formula & system & theory & remark & d$_{TS}$(H–N), reacting atoms [Å] & d$_{TS}$(Ta–O), reacting atoms [Å] & d$_{TS}$(O–H), reacting atoms [Å] \\
\hline
methyl-functionalized amorphous SiO$_{2}$ (model of SiOCH) with 2.8 Si-CH$_{3}$/nm² and 1.4 OH/nm² & reaction O-H* + Ta(NtBu)(NMe2)3 → O-Ta(NHtBu)(NMe2)3* (Ta(NtBu)(NMe2)3 = (tert-butylimido)tris(dimethylamido)tantalum) at a full inhibitor layer of (dimethylamino)trimethylsilane (bound by SiMe3(NMe2) + H* → SiC3H9* + C2H7N; 0.7 per nm²), 1.45 nm² periodic slab model & r2SCAN+rVV10 & one patch of a glass that a learned potential made; the slab may have a lower form & 1.39 & 2.46 & 1.16 \\